DFT results

Calculations on a sheet of HfWTe2Se2 with revPBE yield a density of states within about 0.2 eV of the Fermi energy of 0.618 states/eV per atom.
Calculations on LaPd2As2 (I4/mmm) with LDA yield a density of states within about 0.2 eV of the Fermi energy of 0.313 states/eV per atom.
Calculations on NbMoN₂ (P3̄m1, trigonal) (+3% (0001) biaxial strain, out-of-plane dimension fixed) with revPBE yield a density of states within about 0.2 eV of the Fermi energy of 0.486 states/eV per atom.
With LAK, we obtain for MgLi (Pm3̄m, cubic) (at the lattice parameters of MgAg) a density of states within about 0.2 eV of the Fermi energy of 0.367 states/eV per atom and a mean Fermi speed of 9.891 10⁵ m/s.
Calculations on Fe₇Co (P2/m, monoclinic) with PBEsol yield a density of states within about 0.2 eV of the Fermi energy of 0.722 states/eV per atom, a spin polarization near the Fermi level of 20.04 % and a largest local spin magnetic moment μ_spin of 2.511 Bohr magnetons.
With LDA, we obtain for HfMoS2Te2 (P3m1) (+1.6% biaxial strain in the (0001) plane) a density of states within about 0.2 eV of the Fermi energy of 0.386 states/eV per atom.
With r2SCAN, we obtain for NaAgSc2Te4 (P4/mmm) a density of states within about 0.2 eV of the Fermi energy of 0.234 states/eV per atom.
With LDA, we obtain for WTeO₃Se₃ (Cmm2, orthorhombic) (at 1 GPa) a density of states within about 0.2 eV of the Fermi energy of 0.614 states/eV per atom.
With r2SCAN+rVV10, we obtain for TaRuN (P4/nmm) a density of states within about 0.2 eV of the Fermi energy of 0.578 states/eV per atom.
With r2SCAN+rVV10, we obtain for NbSnS₂Se₂ (Cm, monoclinic) ([010]–[100] shear strain: +1.8%) a density of states within about 0.2 eV of the Fermi energy of 0.411 states/eV per atom.
Calculations on a 2D sheet of VFeCl₆ (at the lattice parameters of VFeBr₆) with PBEsol yield a density of states within about 0.2 eV of the Fermi energy of 0.840 states/eV per atom, a spin polarization near the Fermi level of -100 % and a largest local spin magnetic moment μ_spin of 3.667 Bohr magnetons.
With LDA+SOC, we obtain for GeTaCSn (P3m1, trigonal) a density of states within about 0.2 eV of the Fermi energy of 0.629 states/eV per atom.
With r2SCAN, we obtain for CuGaSe₂ (P4/mmm, tetragonal) a density of states within about 0.2 eV of the Fermi energy of 0.400 states/eV per atom and a mean Fermi speed of 7.373 10⁵ m/s.
With PBE, we obtain for MnFePt₆ (P4/mmm, tetragonal) a density of states within about 0.2 eV of the Fermi energy of 0.738 states/eV per atom, a spin polarization near the Fermi level of 5.57 % and a largest local spin magnetic moment μ_spin of 4.069 Bohr magnetons.
With LDA, we obtain for NaCl-type ZrS a density of states within about 0.2 eV of the Fermi energy of 0.630 states/eV per atom and a mean Fermi speed of 8.186 10⁵ m/s.
With PW91, we obtain for LiLaAg₂ (P4/mmm, tetragonal) (+1.6% strain along the [110] axis, no transverse cell relaxation) a density of states within about 0.2 eV of the Fermi energy of 0.675 states/eV per atom, a mean Fermi speed of 5.113 10⁵ m/s, an elastic strain energy of 1.172 meV atom⁻¹ and a uniaxial stress (+ tensile, − compressive) of 0.860 GPa.
With PBEsol, we obtain for Fe5Co4Pd (P4/m) (-2.4% uniaxial strain along [110]) a density of states within about 0.2 eV of the Fermi energy of 0.770 states/eV per atom, a spin polarization near the Fermi level of -57.02 %, a largest local spin magnetic moment μ_spin of 2.737 Bohr magnetons and a uniaxial stress (+ tensile, − compressive) of -0.576 GPa.
With r2SCAN, we obtain for NbGe (Fm3̄m, cubic) a density of states within about 0.2 eV of the Fermi energy of 0.700 states/eV per atom and a mean Fermi speed of 5.149 10⁵ m/s.
Calculations on HgBiO₂ (P4mm, tetragonal) with r2SCAN yield a density of states within about 0.2 eV of the Fermi energy of 1.018 states/eV per atom and a mean Fermi speed of 1.435 10⁵ m/s.
With LDA (VWN), we obtain for SbTaP₂I₂ (P6̄m2, hexagonal) a density of states within about 0.2 eV of the Fermi energy of 0.455 states/eV per atom.
Calculations on Re₂AgGa (P4/mmm, tetragonal) with PBE yield a density of states within about 0.2 eV of the Fermi energy of 0.880 states/eV per atom and a mean Fermi speed of 4.386 10⁵ m/s.
Calculations on AuVO₂ (R3̄m, rhombohedral) (uniaxial [0001] strain of +2.25%) with rVV10 yield a density of states within about 0.2 eV of the Fermi energy of 0.419 states/eV per atom, a mean Fermi speed of 3.030 10⁵ m/s, a spin polarization near the Fermi level of 72.87 % and a largest local spin magnetic moment μ_spin of 0.763 Bohr magnetons.
Calculations on bcc Ta with PBEsol+SOC yield a density of states within about 0.2 eV of the Fermi energy of 1.377 states/eV per atom and a mean Fermi speed of 5.917 10⁵ m/s.
Calculations on SrSi2 (R-3m) with PBE yield a density of states within about 0.2 eV of the Fermi energy of 0.212 states/eV per atom and a mean Fermi speed of 4.355 10⁵ m/s.